* interstitial C at the Σ11 (113)[1-10] symmetric tilt grain boundary in L12 Al3Sc, one solute atom per 1.11 nm²: RPBE (remark: not checked against measurements) segregation energy from an interstitial site in bulk Al3Sc (negative if bound) (most stable site) -0.37 eV
* interstitial N at the coincidence interface of Al3Sc(111) with two sheets of graphene, one solute atom per 0.87 nm², matched at 3:16 surface cells, rotated by 30°, graphene strained by 1.8% and 1.8%: rev-vdW-DF2 (remark: not checked against measurements; an idealized interface, with no sites tried inside the graphene) segregation energy from an interstitial site in bulk Al3Sc (negative if bound) (most stable site) -0.61 eV